DFT results

- TiO₂(110) (P4₂/mnm)/BaZrO₃(110) heterojunction, lattice match 2: r2SCAN+rVV10 with HSE06 band edges band offset VBM(film) − VBM(substrate) -0.0260 eV, band offset CBM(film) − CBM(substrate) -1.33 eV
- Pna21 MgGeN2(010) on P63mc GaN(11-20): r2SCAN+rVV10 with HSE06 band edges band offset VBM(film) − VBM(substrate) -0.644 eV, band offset CBM(film) − CBM(substrate) 0.322 eV
- Ar(100)/BaZnF₄(110) heterojunction, lattice match 2: r2SCAN+rVV10 with HSE06 band edges band offset VBM(film) − VBM(substrate) -2.29 eV, band offset CBM(film) − CBM(substrate) 0.958 eV
- BaF₂(111)/LaSeF(10-12) heterojunction, lattice match 2: r2SCAN+rVV10 with HSE06 band edges band offset VBM(film) − VBM(substrate) -5.02 eV, band offset CBM(film) − CBM(substrate) 1.37 eV
- tetragonal GeO₂(100)/Si(100) heterojunction, lattice match 2: r2SCAN+rVV10 with HSE06 band edges band offset VBM(film) − VBM(substrate) -3.41 eV, band offset CBM(film) − CBM(substrate) -0.779 eV
- Fm-3m CaF2(110) on R3c BiAlO3(11-20): r2SCAN+rVV10 with HSE06 band edges band offset VBM(film) − VBM(substrate) -2.16 eV, band offset CBM(film) − CBM(substrate) 3.66 eV
- C2/m Ga2O3(100) on F-43m InP(100): r2SCAN+rVV10 with HSE06 band edges band offset VBM(film) − VBM(substrate) -3.11 eV, band offset CBM(film) − CBM(substrate) -0.327 eV
- Pnma Na2S5(001) on I4/mcm Ba3SiO5(001): r2SCAN+rVV10 with HSE06 band edges band offset VBM(film) − VBM(substrate) -0.337 eV, band offset CBM(film) − CBM(substrate) -2.50 eV